Simulation summary

formula  space group  system  functional  computed lowest direct band-gap energy E_dir [eV]  elastic strain energy [meV per atom]  avg. in-plane stress (+ = tension) [GPa]
Na2AgTlF6  No. 146  (11-20) biaxial strain, ε_∥ = -3%, ε_⊥ = 0  HSE06  2.852  9.400  -2.944